Calculated properties

tetragonal AgAu3In5(100) (I-4m2, tetragonal), 9.2 Å film
functional: PBEsol
surface energy per unit area: 0.73 J/m^2

Hf3TaRh2 (P4/mmm), (110) surface, 9.2 Å film
functional: PBEsol
surface energy per unit area: 2.04 J/m^2